Calculated properties

1. methylated amorphous SiO2 with 2.8 Si-CH3/nm² and 1.4 OH/nm² (model of SiOCH), Mo(C6H6)2 adsorbed, cell footprint 1.45 nm²: transition-state theory on HSE06-D3(BJ)//r2SCAN+rVV10 (remark: not checked against measurements; a structure isn't fully relaxed; one patch of a glass that a learned potential made; the slab may have a lower form) molecular desorption activation energy from the local Arrhenius slope at 250 °C 0.70 eV, log10 of the first-order rate constant for molecular desorption in s⁻¹ at 150 °C 8.2, log10 of the first-order rate constant for molecular desorption in s⁻¹ at 250 °C 9.8, log10 of the first-order rate constant for molecular desorption in s⁻¹ at 350 °C 10.9, log10 of the first-order rate constant for molecular desorption in s⁻¹ at 450 °C 11.7
2. low-density amorphous InGaZnO4 (4.75 g/cm³), O atom (bonded to 1 In and 2 Zn; 3.46 Å from the defect) at interstitial H (charge +1; as a hydroxyl; nearest metals In at 2.7 Å, In at 2.8 Å, Zn at 2.9 Å, In at 3.2 Å and In at 3.6 Å): HSE06 on r2SCAN geometries (remark: such values missed their lab check; a learned potential made the glass; includes a lasting rearrangement of the glass) ¹⁷O quadrupolar coupling constant C_Q 5.88 MHz